According to r2SCAN+rVV10, a SnSe2(0001) [P-3m1]/MoTe2(0001) [P6_3/mmc] junction has a W_sep of 0.266 J/m², a shortest nearest-neighbor distance across the interface of 3.59 angstrom and an interfacial dipole energy of 0.653 eV.
At the r2SCAN+rVV10 level, a NiS(11-20) [R3m]/Li2Te(111) [Fm-3m] junction (remark: this method failed a lab check: work of separation) shows a W_sep of 0.378 J/m².
According to r2SCAN+rVV10, P63/mmc TaS2(0001) on Fm-3m Pt(111) has a W_sep of 1.58 J/m², a shortest nearest-neighbor distance across the interface of 2.26 angstrom and a contact potential difference of 0.282 eV.
According to r2SCAN+rVV10, F-43m CdS(100) on P-42m AgIn5Se8(001) has a W_sep of 0.741 J/m², a shortest nearest-neighbor distance across the interface of 2.44 angstrom and an interfacial dipole energy of 0.773 eV.
At the r2SCAN+rVV10 level, a Li2O(111) [Fm-3m]/SrZnO2(001) [Pnma] junction shows a W_sep of 0.927 J/m², a shortest nearest-neighbor distance across the interface of 1.80 angstrom and an interfacial dipole energy of -1.07 eV.
At the r2SCAN+rVV10 level, an YNi2(100) [Fd-3m]/C(100) [Fd-3m] junction, coincidence cell 2 (remark: this method failed a lab check: work of separation) shows a W_sep of 4.22 J/m².
According to r2SCAN+rVV10, a Rb2S(111) [Fm-3m]/BiGaO3(010) [Pcca] junction has a W_sep of 0.884 J/m², a shortest nearest-neighbor distance across the interface of 2.75 angstrom and an interfacial dipole energy of -1.35 eV.
At the r2SCAN+rVV10 level, a FeCo(110) [Pm-3m]/KZnF3(110) [Pm-3m] junction (remark: this method failed a lab check: work of separation) shows a W_sep of 1.02 J/m².
At the r2SCAN+rVV10 level, Pm-3m AuZn(110) on F-43m AlSb(110) (remark: this method failed a lab check: work of separation) shows a W_sep of 1.27 J/m².
According to r2SCAN+rVV10, a NaMgF3(001) [Pnma]/YFeO3(100) [Pnma] junction has a W_sep of 1.94 J/m², a shortest nearest-neighbor distance across the interface of 2.00 angstrom and an interfacial dipole energy of -0.501 eV.
According to r2SCAN+rVV10, an Ir(111) [Fm-3m]/Pm(0001) [P6_3/mmc] junction has a W_sep of 4.48 J/m², a shortest nearest-neighbor distance across the interface of 2.60 angstrom and a contact potential difference of 2.23 eV.
At the r2SCAN+rVV10 level, a Ru(0001) [P6_3/mmc]/TiO2(101) [P4_2/mnm] junction (remark: this method failed a lab check: work of separation) shows a W_sep of 1.89 J/m².
According to r2SCAN+rVV10, a TiN(100) [Fm-3m]/LaPd3(110) [Pm-3m] junction, coincidence cell 4 has a W_sep of 2.17 J/m², a shortest nearest-neighbor distance across the interface of 2.10 angstrom and a contact potential difference of -1.31 eV.
According to r2SCAN+rVV10, a CaB2O4(001) [Pbcn]/CsS(101) [Immm] junction has a W_sep of 0.174 J/m², a shortest nearest-neighbor distance across the interface of 3.09 angstrom and an interfacial dipole energy of 0.633 eV.
At the r2SCAN+rVV10 level, a Pb(110) [Fm-3m]/AlGaN2(100) [Pmc2_1] [wurtzite (11-20)] junction, coincidence cell 3 (remark: this method failed a lab check: work of separation) shows a W_sep of 0.723 J/m².
At the r2SCAN+rVV10 level, a SnO2(100) [P4_2/mnm]/SnS2(0001) [P-3m1] junction shows a W_sep of 0.303 J/m², a shortest nearest-neighbor distance across the interface of 3.02 angstrom and an interfacial dipole energy of 0.329 eV.
According to r2SCAN+rVV10, Fm-3m KBr(100) on Fm-3m Na2Te(111) has a W_sep of 0.294 J/m², a shortest nearest-neighbor distance across the interface of 2.89 angstrom and an interfacial dipole energy of -0.173 eV.
According to r2SCAN+rVV10, I4/mmm Ba2PbO4(001) on I4/mmm Ba2SnO4(001) has a W_sep of 1.44 J/m², a shortest nearest-neighbor distance across the interface of 2.59 angstrom and an interfacial dipole energy of 0.108 eV.
At the r2SCAN+rVV10 level, an Au(100) [Fm-3m]/ZrN(100) [Fm-3m] junction shows a W_sep of 2.26 J/m², a shortest nearest-neighbor distance across the interface of 2.79 angstrom and a contact potential difference of 3.03 eV.
At the r2SCAN+rVV10 level, a KBr(100) [Fm-3m]/Y6WO12(11-20) [R-3] junction shows a W_sep of 0.676 J/m², a shortest nearest-neighbor distance across the interface of 2.57 angstrom and an interfacial dipole energy of 0.523 eV.
At the r2SCAN+rVV10 level, P63mc InN(10-10) on Pnnm InS(101) shows a W_sep of 1.38 J/m², a shortest nearest-neighbor distance across the interface of 2.18 angstrom and an interfacial dipole energy of -0.995 eV.
At the r2SCAN+rVV10 level, Pnma NaMgF3(101) on C2221 Y3TaO7(010) shows a W_sep of 0.949 J/m², a shortest nearest-neighbor distance across the interface of 2.17 angstrom and an interfacial dipole energy of -0.581 eV.
At the r2SCAN+rVV10 level, a CoAl(110) [Pm-3m]/CoGa(110) [Pm-3m] junction shows a W_sep of 4.63 J/m², a shortest nearest-neighbor distance across the interface of 2.43 angstrom and a contact potential difference of -0.0229 eV.
At the r2SCAN+rVV10 level, Fm-3m LiF(100) on Cmcm AgCuS(110), fit 2 shows a W_sep of 0.375 J/m², a shortest nearest-neighbor distance across the interface of 2.17 angstrom and an interfacial dipole energy of -0.895 eV.
At the r2SCAN+rVV10 level, the W(110)–bixbyite-type In2O3(110) interface (remark: this method failed a lab check: a work of adhesion's change between two substrates) shows a W_sep of 2.49 J/m², an interfacial work of adhesion (bounded above by 2γ of the metal) of 2.49 J/m² and an equilibrium contact angle of 111 degrees.
At the r2SCAN+rVV10 level, a RbCl(110) [Fm-3m]/PbTe(110) [Fm-3m] junction, coincidence cell 3 shows a W_sep of 0.574 J/m², a shortest nearest-neighbor distance across the interface of 3.32 angstrom and an interfacial dipole energy of -1.11 eV.
According to r2SCAN+rVV10, a Cu(111) [Fm-3m]/Cu3Ge(100) [Pmmn] junction has a W_sep of 3.19 J/m², a shortest nearest-neighbor distance across the interface of 2.52 angstrom and a contact potential difference of -0.190 eV.
At the r2SCAN+rVV10 level, a NaF(100) [Fm-3m]/KCl(100) [Fm-3m] junction shows a W_sep of 0.228 J/m², a shortest nearest-neighbor distance across the interface of 2.78 angstrom and an interfacial dipole energy of -0.724 eV.
According to r2SCAN+rVV10, a W(110) [Im-3m]/Co(0001) [P6_3/mmc] junction, coincidence cell 2 has a W_sep of 5.40 J/m², a shortest nearest-neighbor distance across the interface of 2.53 angstrom and a contact potential difference of 0.00195 eV.
At the r2SCAN+rVV10 level, a 4H SiC(0001)A/ZrO2(111) [Fm-3m] junction shows a W_sep of 3.29 J/m², a shortest nearest-neighbor distance across the interface of 1.69 angstrom and an interfacial dipole energy of -1.66 eV.
According to r2SCAN+rVV10, a Rb2S(110) [Fm-3m]/Cu3TaS4(110) [P-43m] junction, coincidence cell 2 has a W_sep of 0.992 J/m², a shortest nearest-neighbor distance across the interface of 2.12 angstrom and an interfacial dipole energy of -1.95 eV.
According to r2SCAN+rVV10, a TaAs2(10-1) [C2/m]/CuTe(001) [Pmmn] junction has a W_sep of 0.297 J/m², a shortest nearest-neighbor distance across the interface of 3.36 angstrom and a contact potential difference of 0.552 eV.